First-principles data

* amorphous In-Ga-Zn-O (In:Ga:Zn = 3:1:2), O atom (bonded to 2 In and 1 Zn at 1.93 to 2.26 Å), melt-quench model no. 5, without defects: r2SCAN with semicore states (remark: such values missed their lab check; a learned potential made the glass; the sign means little, as η is near 1) ¹⁷O NMR quadrupolar coupling parameter C_Q -3.06 MHz
* O vacancy near the amorphous Al2O3/amorphous SiO2 interface, at a depth of 2.1 Å in amorphous Al2O3 from interface 1: DFT-HSE06 (remark: one site in one model; an unsure charge correction; a lower structure may be missing; this method missed its lab check) E(+2/0) − EV, with EV of amorphous Al2O3 3.87 eV
* amorphous Ga-Zn mixed oxide with a molar Ga-to-Zn ratio of 5:1, O vacancy (charge +1; the missing O was bonded to 3 Ga; nearest metals Ga at 1.6 Å, Ga at 1.7 Å, Ga at 2.6 Å, Ga at 3.3 Å and Ga at 3.4 Å): DFT-HSE06 (remark: not checked against measurements; a learned potential made the glass; the structure isn't a minimum in HSE06) energy measured from the midpoint of the two neighbouring charge states' energies (never thermodynamically stable if positive) 2.06 eV
* amorphous Ga2O3, O atom (bonded to 3 Ga at 1.85 to 1.90 Å) (the higher in coupling of 2 such), defect-free, quenched sample 3: r2SCAN with semicore states (remark: such values missed their lab check; a learned potential made the glass) ¹⁷O NMR quadrupolar coupling parameter C_Q 5.28 MHz